- elementary step *N₂H₄ → 2 *NH₂ on Ru(0001) in the presence of 2.0 preadsorbed CH₂CHCHCH₂ species per nm², 1.02 nm² cell: rev-vdW-DF2 (remark: not checked against measurements) reaction energy (each species adsorbed separately) -1.89 eV
- reaction Al(N(CH3)2)2(Me-amd)* → Al(N(CH3)2)(Me-amd)* + N(CH3)2* on Al-terminated NiAl(100), Me-amd: N,N'-dimethylacetamidinate: r2SCAN+rVV10//rev-vdW-DF2 (remark: this method puts whole depositions too far uphill) reaction energy (each species adsorbed separately) -0.23 eV
- monoclinic ZrO₂ (001) surface without adsorbates, etch step *ZrCl2 + HCl(g) → *ZrCl2-Cl + H (on 1 O), where Cl is shared with Zr (HCl splitting its H-Cl bond; once the site has reacted with 2 HCl), 1.07 nm² cell: rev-vdW-DF2//r2SCAN+rVV10 (remark: not checked against measurements; the surface is metastable, as it has a lower form) reaction energy (from the separated reactants to the product) -1.19 eV, energy of the same dissociation (from the separated reactants to its lowest product found, which may be bonded otherwise than in the equation) -1.21 eV
- amorphous InGaZnO4 with 6.9 OH per nm², reaction O-H* + O-GaEt2* → (O)2GaEt* + C2H6 (later ligand exchange; following O-H* + GaEt3 → O-GaEt2* + C2H6; the grafted Ga is bonded to two O of the surface), 1.16 nm² cell: rev-vdW-DF2//r2SCAN+rVV10 (remark: not checked against measurements; one patch of a glass that a learned potential made) reaction energy (to the separated products) -0.07 eV, reaction energy (to the adsorbed products, before desorption) 0.88 eV